Simulation summary

r²SCAN+rVV10 with HSE06 band edges run on alpha-tin monoxide in P4/nmm, No. 129, molybdenum in an interstitial position, at the chemical-potential limit giving the lowest formation energy, Δμ(Mo) = -0.61 eV (elemental reference) (remark: an unsure finite-size correction; a lower state may be missing; not checked against measurements) finished: formation energy with Fermi level at valence band top (charge +1) = 4.31 eV, formation energy with Fermi level at valence band top (charge 0) = 4.54 eV, formation energy with Fermi level at valence band top (charge -1) = 5.13 eV, formation energy with Fermi level in mid gap = 4.45 eV
optB88-vdW//rev-vdW-DF2 run on reaction Ir(EtCp)(CO)2(g) → Ir(s) + 23/4 C(s) + CO2(g) + 9/4 CH4(g) (remark: this method missed its lab check, putting depositions too far uphill) finished: electronic reaction energy = -3.78 eV, reaction free energy with each gas at 1 bar (200 °C) = -4.99 eV, reaction free energy with each gas at 1 bar (300 °C) = -5.21 eV, reaction free energy with each gas at 1 bar (400 °C) = -5.42 eV
r²SCAN+rVV10 run on O-covered Rh(100) at a coverage of 13.9 O atoms/nm², starting from the clean surface, 1.15 nm² surface cell (remark: a rebuilt layer, which a real surface needn't reach; from a provisional projection; its electronic state is in doubt) finished: mean O-Rh ICOHP (added O bonded to 3 Rh) = -3.26 eV, mean O-Rh bond order ICOBI (added O bonded to 3 Rh) = 0.46
PBEsol run on Ru_6/1T-PtSe2 (monolayer), before reaction with the surface (remark: the same calculation in r2SCAN+rVV10 missed its lab check; rests on an intact structure that is metastable against reacting with the surface; the flat form isn't level) finished: energy of the heaped or upright form less the flat-lying form = -1.76 eV
r²SCAN+rVV10 run on shorted FeCAP made of (001)-oriented Pca21 Hf0.5Zr0.5O2 and Mo(110) electrodes, 8 cation planes thick, ordered alloy, bcc Mo strained to fit the film, abrupt single-domain model, polarization counted from cubic fluorite, with Nb in place of all the outermost cations and 1/2 O added for each outermost cation at its top interface, polarized away from the top interface (remark: not checked against measurements) finished: out-of-plane polarization in the film's middle as a share of the bulk's = 89 %
r²SCAN-D4//rev-vdW-DF2 run on sublimation Hf2(NMe2)8(s) → Hf2(NMe2)8(g), C2/c molecular crystal with 2 formula units in the primitive unit cell (remark: the same calculation in rev-vdW-DF2 missed its lab check on differences between like compounds) finished: static sublimation energy (no vibrations) = 128.6 kJ/mol, sublimation enthalpy at 298 K = 125.8 kJ/mol, D4 dispersion part of the static sublimation energy = 87.4 kJ/mol
r²SCAN+rVV10 run on bare (-111) surface of monoclinic HfO2, O atom (bonded to C, and to Hf of the surface) of intact adsorbed HCOOH, areal coverage of 0.76 per square nanometer (remark: at best metastable, as a reacted form is lower) finished: bond length O-C = 1.32 Å, bond length O-Hf (to the surface) = 2.11 Å, height above the adsorbate-free surface's top heavy atom = 0.6 Å
r²SCAN+rVV10 run on polar orthorhombic (Pca21) ZrO2 with Sr on 3.12% of the cation sites and compensating vacancies on 1.56% of the O sites, stress-free, one quasi-random Zr31SrO63 cell, uniform polarization reversal with the polar and spacer layers swapping roles finished: volume per cation site (at the transition state) = 34.26 Å³, calculated band gap (at the transition state) = 4.16 eV
HSE06 run on InGaZnO4 (IGZO) in P2/m, No. 10, phosphorus-on-oxygen substitution, ordered cation sublattice, most stable configuration taken separately for each charge state (remark: not checked against measurements) finished: change in formation energy at a hydrostatic volume change of -1.5% (charge +1, Fermi level at the valence band top) = 313 meV, change in formation energy at a hydrostatic volume change of +1.5% (charge +1, Fermi level at the valence band top) = -336 meV, change in formation energy at -2% biaxial strain in the (001) plane (charge +1, Fermi level at the valence band top) = -82 meV, change in formation energy at +2% biaxial strain in the (001) plane (charge +1, Fermi level at the valence band top) = -2 meV, change in formation energy at -1% strain under uniaxial stress along [100] (charge +1, Fermi level at the valence band top) = -4 meV, change in formation energy at +1% strain under uniaxial stress along [100] (charge +1, Fermi level at the valence band top) = 2 meV
ωB97M-V//ωB97X-D3(BJ) run on gaseous Si(OMe)2(OAc), name: (acetato)dimethoxosilicon (remark: not checked against measurements) finished: adiabatic electron affinity (the anion is rearranged) = 1.64 eV
r²SCAN ΔSCF on r²SCAN+rVV10 geometries run on Si(100)-(2×1), with one F on each dimer atom, surface Si atom (bonded to F and 2 Si, and to O of the adsorbate; 1.4 Å below the adsorbate-free surface's top heavy atom; one of 2 alike) beside reacted N2O (split into N2 (with no bond to the surface) and O (on Si)), coverage 0.85 per nm² (remark: other products may be lower) finished: core-level Si 2p3/2 binding energy (from the vacuum level of the adsorbate-free surface, calibrated to one measured line) = 107.51 eV, core-level Si 2p3/2 binding-energy shift (relative to the substrate's own line) = 1.97 eV, initial-state part of the Si 2p3/2 shift (relative to the substrate's own line) = 1.09 eV, final-state (screening) part of the Si 2p3/2 shift (relative to the substrate's own line) = 0.88 eV
HSE06 (partly with r²SCAN force constants) + T-matrix and Boltzmann transport run on bixbyite In2O3 in Ia-3, B on In's site, C2-symmetric In site, neutral, B relaxed off the site, like an interstitial beside a vacancy, 1e20 defects/cm³ (remark: the same calculation in r2SCAN missed its lab check) finished: mean phonon-defect scattering rate (0.5 THz) = 0.20 ns⁻¹, mean phonon-defect scattering rate (1 THz) = 3.5 ns⁻¹, mean phonon-defect scattering rate (1.5 THz) = 26 ns⁻¹, mean phonon-defect scattering rate (2 THz) = 100 ns⁻¹, mean phonon-defect scattering rate (3 THz) = 140 ns⁻¹, mean phonon-defect scattering rate (4 THz) = 130 ns⁻¹